crystal & system & theory & spin density integrated over the atom's Voronoi cell [electrons] \\
\hline
Si & magnesium substitutional, charge -1, spin 1/2, about C3v symmetry, nucleus: Si with 4 Si at 2.32 to 2.36 Å, 2.32 Å from the atom with the most spin, mean of 3 alike & PBEsol on HSE06 geometries & 0.023 \\